With HSE06, we obtain for a gallium vacancy defect (Vac_{Ga}) in IGZO in P2/m (Ga and Zn ordered in rows, charge -2, spin 1/2, about Cs symmetry, nucleus: O with 3 In at 2.09 to 2.10 Å, 3.22 Å from the atom with the most spin) (remark: this charge is never the stable one; a lower, rearranged state exists; the state is in doubt) an integrated p spin density inside the atomic PAW sphere of 0.018 electrons.
With HSE06, we obtain for an oxygen–silicon divacancy (Vac_{O}–Vac_{Si}) in low quartz (silica) (charge -1, spin 1/2, about C1 symmetry, nucleus: O with 2 Si at 1.60 to 1.65 Å, 5.05 Å from the atom with the most spin) an integrated p spin density inside the atomic PAW sphere of 0.016 electrons.